DFT results

Compound & Space group & Case & Theory & Remark & Result \\
\hline
Cd1 F2 & - & freestanding sheet, two layers, parallel, F over F & PBE+D3(BJ) & - & calculated band gap 3.62 eV \\
NbMoCr2Al2C2 & P3m1 & 1 + 1 superlattice & GGA-PBEsol & - & calculated band gap 0.00 eV \\
Co2 Ge3 Ni2 Si1 & P1 & 2 + 2 superlattice & GGA-PBEsol & - & atomic volume 12.6 Å3/atom \\
AlGaSb2 & P3m1 & - & GGA-PBE & - & atomic volume 30.1 Å3/atom \\
MnCo3 & Pmm2 & - & PET-OMat-S (machine-learned potential) & - & atomic volume 10.8 Å3/atom \\
Al1 Ca1 In1 & Imma & 1 + 1 superlattice & r2SCAN+rVV10 & - & density of states within about 0.4 eV of the Fermi energy 0.448 states/eV per atom \\
ScNb & P-3m1 & 2 + 2 superlattice & MACE-MPA-0 (machine-learned potential) & doubtful: it relaxed to a cell whose proportions differ from the given one's by over 8% & atomic volume 21.4 Å3/atom \\
Ge1 Sb2 Te4 & - & freestanding sheet & rev-vdW-DF2 & - & cell parameter a 4.236 Å; average nearest-neighbor distance ⟨d$_{NN}$⟩ 2.981 Å; thickness between the outermost atoms 11.14 Å \\